Computed values

r²SCAN on HSE06 geometries predicts that Pd on the Al site in wurtzite aluminum nitride (charge +2, spin 1/2, about Cs symmetry, nucleus: Al with 4 N at 1.86 to 1.90 Å, 3.21 Å from the atom with the most spin, mean of 2 alike) (remark: the isotropic part lacks core polarization) has a ²⁷Al Fermi contact coupling A_iso of -2.38 MHz and a ²⁷Al dipolar hyperfine coupling b (A∥ = a_iso + 2b) of 1.59 MHz.
r²SCAN on HSE06 geometries gives Zn on the Al site paired with an Al monovacancy in sapphire (aluminium oxide) (charge -2, spin 1, about C1 symmetry, nucleus: Al with 6 O at 1.83 to 1.99 Å, 1.92 Å from the atom with the most spin) (remark: the isotropic part lacks core polarization) a ²⁷Al Fermi contact coupling A_iso of -10.2 MHz and a ²⁷Al dipolar hyperfine coupling b (A∥ = a_iso + 2b) of 0.53 MHz.